{"compound": "Cd3Al2O6", "space_group": "I4/mmm, tetragonal", "system": "6 GPa", "method": "hybrid DFT (HSE06)", "remark": "doubtful: the result may have an error that comes from the set-up or the analysis", "mean radius of the first coordination shell around the cadmium site [Å]": 2.326}